| compound | symmetry | functional | calculated electronic band gap [eV] |
|---|---|---|---|
| monoclinic CsFO2Se | P21/m | HSE | 4.91 |
| orthorhombic O7Tc2 | Pbca | HSE | 3.99 |